Calculations on the (010) surface of NaMoO3F (space group P21/m) (3.7 Å film) with DFT (r2SCAN) yield a calculated band gap of 4.17 eV.

With MEAM (force field), we obtain for V2Pd3 (space group Cmcm) (remark: without LO-TO splitting) a highest zone-center phonon of 247 cm⁻¹.